Within r²SCAN, a (001)-oriented Ba₃In₂O₆ surface (space group No. 139) (remark: with the H2O split) is found to have an adsorption energy of H₂O at a cation site of -1.28 eV and a ΔΔE_ads(CO − H₂O) at a metal/metalloid ion site of 1.03 eV. Within r2SCAN+rVV10, a (112)-oriented TiPt₂Cu surface (space group No. 139) is found to have a vacuum work function of 4.9 eV.